Crystal & Case & Method & Remark & ⁶⁹Ga isotropic hyperfine coupling [MHz] & ⁶⁹Ga anisotropic hyperfine parameter b (A∥ = a + 2b) [MHz] \\
\hline
wurtzite GaN & Li dopant on a Ga site, charge -1, spin 1/2, about C3v symmetry, nucleus: Ga with 4 N at 1.93 to 1.96 Å, 1.94 Å from the atom with the most spin, mean of 3 alike & HSE06 & the isotropic part lacks core polarization & -93.4 & -0.38 \\